First-principles data

We ran rev-vdW-DF2 on RuO(CH₃)F₃* + H* → RuOF₃* + CH₄* on Ru(0001) (remark: this method missed its lab check; a much lower path may exist; the saddle is mainly another motion than the bond's breaking) and found that its activation energy Ea (reference: reactants adsorbed separately) is 1.28 eV.

We ran r²SCAN+rVV10//rev-vdW-DF2 on the reaction MoH2Cp2* + O* → MoH2(cyclo[CCHCHCHCH])(Cp)* + OH* on Mo(110) precovered with 11.4 O per nm² (surface cell area 1.75 nm²) (remark: the same calculation in rev-vdW-DF2 missed its lab check on clean surfaces' barriers; the layer rearranges into a lower form than its reference; the layer has a lower arrangement that the search missed; the layer rearranges into a higher form than its reference, and a lower one may exist) and found that its activation energy Ea (reference: reactants adsorbed separately) is 1.51 eV.

When Ir(CH₂CHCH₂)₂* + O* → Ir(CH₂CHCH₂)(CH₂CHCH)* + OH* on Ir(111) is calculated with r²SCAN+rVV10//rev-vdW-DF2 (remark: the same calculation in rev-vdW-DF2 missed its lab check; the barrier may be far too high, as the path may not begin at the reactant's lowest pose), the activation energy Ea (reference: reactants adsorbed separately) is 1.49 eV.

We ran r²SCAN+rVV10//rev-vdW-DF2 on the reaction Rh(acac)3* + H* → Rh(acac)2* + Hacac* on Rh(111) precovered with 7.6 H per nm² (1.57 nm² cell, Hacac: acetylacetone (enol), acac: acetylacetonate) (remark: the same calculation in rev-vdW-DF2 missed its lab check on clean surfaces' barriers; the barrier may be too high, as the path starts above the reactants' lowest state; the energy of spin polarization is rev-vdW-DF2's; DFT didn't follow the whole path; the slab's lower magnetic state isn't used) and found that its activation energy Ea (reference: reactants adsorbed separately) is 2.31 eV.